Computed values

PBEsol gives tetragonal LaNi4Zn2 (I4/mmm, tetragonal) (remark: without LO-TO splitting) a highest Γ-point phonon frequency of 270 cm-1.

PBEsol gives monoclinic Ag2CdSiS3Se (Cm, monoclinic) (remark: without LO-TO splitting) a highest Γ-point phonon frequency of 491 cm-1.

PBEsol predicts that monoclinic La6PS5 (C2/m, monoclinic) (remark: without LO-TO splitting) has a highest Γ-point phonon frequency of 274 cm-1.

PBEsol gives La4Te3S (R-3m) (remark: without LO-TO splitting) a highest Γ-point phonon frequency of 255 cm-1.

EAM (force field) predicts that tetragonal PdNiAu6 (I4/mmm, tetragonal) (remark: without LO-TO splitting) has a highest Γ-point phonon frequency of 168 cm-1.

PET-OMAD-S (machine-learned potential) predicts that KAg2SbSe4 (I-42m) (remark: without LO-TO splitting) has a highest Γ-point phonon frequency of 235 cm-1.

EAM (force field) gives rhombohedral Co4Pd2Ni (R3m, rhombohedral) (remark: without LO-TO splitting) a highest Γ-point phonon frequency of 305 cm-1.

SevenNet-0 (machine-learned potential) gives tetragonal Ag3Cu (P4/nmm, tetragonal) (remark: without LO-TO splitting) a highest Γ-point phonon frequency of 194 cm-1.

PBEsol predicts that tetragonal TaFe4Al3 (P4/mmm, tetragonal) (remark: without LO-TO splitting) has a highest Γ-point phonon frequency of 375 cm-1.

PBEsol predicts that CsLaTe2 (R-3m) (remark: without LO-TO splitting) has a highest Γ-point phonon frequency of 140 cm-1.

PBEsol gives orthorhombic Nb4Pt (Fmmm, orthorhombic) (remark: without LO-TO splitting) a highest Γ-point phonon frequency of 213 cm-1.

SevenNet-0 (machine-learned potential) gives orthorhombic Y2BiSbO8 (Cmmm, orthorhombic) (remark: without LO-TO splitting) a highest Γ-point phonon frequency of 667 cm-1.

PET-OMAD-S (machine-learned potential) predicts that tetragonal AgSn4Se5 (I4/m, tetragonal) (remark: without LO-TO splitting) has a highest Γ-point phonon frequency of 133 cm-1.

PBEsol predicts that orthorhombic ScZnIn2 (Cmcm, orthorhombic) (remark: without LO-TO splitting) has a highest Γ-point phonon frequency of 232 cm-1.

EAM (force field) gives Co2NiCu2 (R-3m) (remark: without LO-TO splitting) a highest Γ-point phonon frequency of 300 cm-1.

PBEsol gives rhombohedral Ga3Al2PSb4 (R3m, rhombohedral) (remark: without LO-TO splitting) a highest Γ-point phonon frequency of 341 cm-1.

PET-OMat-S (machine-learned potential) predicts that SrAg2Al2 (P4/nmm) (remark: without LO-TO splitting) has a highest Γ-point phonon frequency of 251 cm-1.

PBEsol gives cubic CaMgYZn (F-43m, cubic) (remark: without LO-TO splitting) a highest Γ-point phonon frequency of 230 cm-1.

rVV10 predicts that monoclinic Hf3TaS2Se6 (P2/m, monoclinic) (remark: without LO-TO splitting) has a highest Γ-point phonon frequency of 296 cm-1.

PET-OMat-S (machine-learned potential) predicts that tetragonal BaCoRhGe2 (I-4m2, tetragonal) (remark: without LO-TO splitting) has a highest Γ-point phonon frequency of 274 cm-1.

PBEsol predicts that rhombohedral Co2AgCu (R-3m, rhombohedral) (remark: without LO-TO splitting) has a highest Γ-point phonon frequency of 267 cm-1.

PBEsol predicts that cubic MgScCuZn (F-43m, cubic) (remark: without LO-TO splitting) has a highest Γ-point phonon frequency of 267 cm-1.

SevenNet-0 (machine-learned potential) gives monoclinic Cs2SnHg2Te4 (C2/m, monoclinic) (remark: without LO-TO splitting) a highest Γ-point phonon frequency of 115 cm-1.

r²SCAN gives tetragonal TaMn5Al4 (P4/mmm, tetragonal) (remark: doubtful; without LO-TO splitting) a highest Γ-point phonon frequency of 304 cm-1.

MACE-MPA-0 (machine-learned potential) gives tetragonal CoPt8 (I4/mmm, tetragonal) (remark: without LO-TO splitting) a highest Γ-point phonon frequency of 173 cm-1.

SevenNet-0 (machine-learned potential) predicts that tetragonal ScNi2Al2 (P4/nmm, tetragonal) (remark: without LO-TO splitting) has a highest Γ-point phonon frequency of 354 cm-1.

PET-MAD-S 1.6 (machine-learned potential) gives hexagonal Ti4C2SbP (P-6m2, hexagonal) (remark: without LO-TO splitting) a highest Γ-point phonon frequency of 567 cm-1.

MACE-MPA-0 (machine-learned potential) gives BaAg2Al2 (I4/mmm) (remark: without LO-TO splitting) a highest Γ-point phonon frequency of 228 cm-1.

EAM (force field) predicts that orthorhombic Co3Pt3Ni2 (Immm, orthorhombic) (remark: without LO-TO splitting) has a highest Γ-point phonon frequency of 266 cm-1.

PET-OMat-S (machine-learned potential) gives orthorhombic Zr2Pd2Au (Cmcm, orthorhombic) (remark: without LO-TO splitting) a highest Γ-point phonon frequency of 194 cm-1.

PBEsol predicts that tetragonal BaPd2Au4 (I4/mmm, tetragonal) (remark: without LO-TO splitting) has a highest Γ-point phonon frequency of 195 cm-1.

EAM (force field) predicts that orthorhombic Ti5Co6Ni (Immm, orthorhombic) (remark: doubtful: it relaxed to a cell whose proportions differ from the given one's by over 8%; without LO-TO splitting) has a highest Γ-point phonon frequency of 314 cm-1.